At the r²SCAN level, LaPd2Zn2 in I4/mmm shows a mean Bader charge (La) of 1.60 e, a mean Bader charge (Pd) of -0.98 e and a mean Bader charge (Zn) of 0.18 e.

According to r2SCAN+rVV10, C₁₃H₁₄Co in Pc has a mean Bader charge (Co) of 0.76 e, a mean Bader charge (C) of -0.11 e and a mean Bader charge (H) of 0.04 e.

At the r²SCAN level, La₂CuZnO₆ in R3̄ shows a mean Bader charge (La) of 2.17 e, a mean Bader charge (Cu) of 1.46 e, a mean Bader charge (Zn) of 1.44 e and a mean Bader charge (O) of -1.21 e.

According to r²SCAN, Ca3Ir4Ge4 in I-43m has a mean Bader charge (Ca) of 1.43 e, a mean Bader charge (Ir) of -1.16 e and a mean Bader charge (Ge) of 0.09 e.

At the r²SCAN level, LaPtCuGe₂ in P4/nmm shows a mean Bader charge (La) of 1.61 e, a mean Bader charge (Pt) of -1.29 e, a mean Bader charge (Cu) of -0.22 e and a mean Bader charge (Ge) of -0.06 e.

According to r²SCAN, kesterite copper zinc silicon selenide has a mean Bader charge (Cu) of 0.42 e, a mean Bader charge (Zn) of 0.82 e, a mean Bader charge (Si) of 2.08 e and a mean Bader charge (Se) of -0.94 e.

At the r²SCAN level, Cu₇Sn in Fm3̄m shows a mean Bader charge (Cu) of -0.04 e and a mean Bader charge (Sn) of 0.31 e.

According to r²SCAN, BaAuSeF in Cmme has a mean Bader charge (Ba) of 1.61 e, a mean Bader charge (Au) of -0.05 e, a mean Bader charge (Se) of -0.70 e and a mean Bader charge (F) of -0.86 e.